formula  case  theory  remark  log10 of the prefactor of the reaction from the adsorbed state in s⁻¹ (250 °C)  log10 of the rate constant of the reaction from the adsorbed state in s⁻¹ (250 °C)
amorphous HfO2 surface bearing 6.7 OH groups per nm²  reaction O-[C4H12NSi]* + Hf(MeCp)2Me2 → O-Hf(MeCp)2Me* + [C4H12NSi]Me (Hf(MeCp)2Me2 = dimethylbis(methylcyclopentadienyl)hafnium) at a full inhibitor layer of bis(dimethylamino)dimethylsilane (bound by SiMe2(NMe2)2 + H* → SiC4H12N* + C2H7N; 1.7 per nm²), less one molecule per cell,, 1.19 nm² surface unit cell, gas-phase pressure of 10 Pa  transition-state theory on r²SCAN+rVV10  not checked against measurements; an unconfirmed saddle; one patch of a glass that a learned potential made; other bonds change too; with estimated vibrations  11.5  -16.3
clean (111) surface of iridium  reaction BuSH → C4H9S* + H* (by C-H scission; BuSH = butanethiol), 1.02 nm² surface unit cell, gas-phase pressure of 10 Pa  transition-state theory on r²SCAN+rVV10  this method missed its lab check on sticking probabilities; with estimated vibrations  13.0  7.0